DFT results

[r2SCAN+rVV10] SiI4/Mo(110), clean surface, coverage 0.89 per nm², reacted: split into Si (on Mo) and 4 × I (on Mo), 4 I-Si bonds opened: net Bader charge on the adsorbate's original atoms = -2.02 e, work function change on adsorption = -0.57 eV
[r2SCAN+rVV10] Br2/W(110), clean surface, coverage 0.88 per nm², reacted: split into 2 × Br (on W), 1 Br-Br bond opened: net Bader charge on the adsorbate's original atoms = -1.08 e, work function change on adsorption = -0.39 eV
[r2SCAN+rVV10] HF(ads) on bare monoclinic-phase HfO2(001), coverage 0.95 per nm², reacted: split into F (on Hf) and H (on O), 1 F-H bond opened (remark: the surface is metastable, as it has a lower form): net Bader charge on the adsorbate's original atoms = -0.11 e, vacuum level shift on adsorption = 0.23 eV
[r2SCAN+rVV10] GeH4 adsorbed on Ru(0001), with a quarter layer of O in hcp hollows (2×2), coverage 0.99 per nm², reacted: split into GeH3 (on Ru) and H (on Ru), 1 Ge-H bond opened: net Bader charge on the adsorbate's original atoms = -0.11 e, work function change on adsorption = -0.23 eV